Calculated properties

At the HSE06@PBE level, the (110) tetragonal CaC2 surface (film 16.2 angstroms in thickness) shows an electron affinity of 3.09 eV.